Computed values

Crystal; System; Theory; Remark; Net s spin on the atom (in its PAW sphere) [electrons]; Net p spin on the atom (in its PAW sphere) [electrons]; Net d spin on the atom (in its PAW sphere) [electrons]
low-density amorphous InGaZnO4 (5.24 g/cm³); "In atom (neighbours O at 2.09, 2.10, 2.10, 2.14 and 2.23 Å; nearest metal Zn at 2.93 Å; 3.35 Å from the defect) at interstitial H (charge 0; as H on metal; nearest metals Zn at 1.8 Å, Ga at 3.1 Å, Zn at 3.2 Å, In at 3.2 Å and In at 3.3 Å)"; DFT (r2SCAN); "a learned potential made the glass; this form is never the stable one in HSE06"; -0.001; -0.001; 0.000